We ran r²SCAN+rVV10 on methoxo(methyl)bis(methylcyclopentadienyl)hafnium adsorbed on Cl-terminated α-cristobalite SiO2(101) (4.9 Cl/nm²) (in-plane cell area 1.63 nm²) and found that its Δμ per cell on adsorption (positive for positive end outward) is -0.25 e Å, its ZPE correction to the adsorption energy is 0.02 eV and its harmonic adsorption entropy at 250 °C and 1 bar is -199 J/(mol K).